DFT results

Q: What does HSE06 hybrid DFT give for Ba2GeO4 (barium orthogermanate) in I4/mmm (+2% [001] uniaxial strain)?
A: The volume is 15 Å³/atom.

Task: estimate the GGA-PBEsol result for V5Ge in Cmmm (10 GPa).
Answer: density of states within about 0.2 eV of the Fermi level 0.874 states/eV per atom

Q: What does PET-OMat-S (machine-learned potential) give for CuZrSi2 in P4/nmm?
A: The formation energy is -0.5 eV/atom.

Task: estimate the HSEsol result for AlCo3 in I4/mmm.
Answer: density of states within about 0.4 eV of the Fermi level 0.344 states/eV per atom, spin polarisation near the Fermi level -32.19 % and largest spin moment on one atom 2.284 μB

Q: What does r2SCAN meta-GGA give for In2Al2N3As in Pm?
A: The volume is 15 Å³/atom.

Q: What does r2SCAN meta-GGA give for SrAlN in P4/nmm (remark: without LO-TO splitting)?
A: The highest zone-center phonon is 801 cm-1.

Task: estimate the PBEsol+SOC result for NiPd4 in I4/mmm.
Answer: magnetic moment 0.4 μB/atom

Q: What does HSE06+D3 give for Bi2STeCl2 in P3m1?
A: The lowest optical phonon at the zone centre (negative if imaginary) is 14.73 cm⁻¹.

Q: What does optB88-vdW give for Bi2Ba4O in I4mm?
A: The volume is 39 Å³/atom.

Q: What does GGA-PBEsol give for Zn4BeSeTe4 in R3m?
A: The elastic constant C13 is 30.96 GPa, the elastic constant C33 is 104.9 GPa, the elastic constant C44 is 23.73 GPa, the Poisson's ratio (Hill average) is 0.287, the longitudinal speed of sound in a polycrystal is 4.026 km/s and the transverse speed of sound in a polycrystal is 2.200 km/s.

Task: estimate the PET-MAD-S 1.6 (machine-learned potential) result for calcite calcium carbonate in R-3c (+2.25% (10-10) biaxial strain).
Answer: energy relative to the unstrained cell 4.768 meV/atom and mean in-plane stress, positive in tension 2.658 GPa

Q: What does rSCAN give for In2MgGeN4 in Pm?
A: The volume is 14 Å³/atom.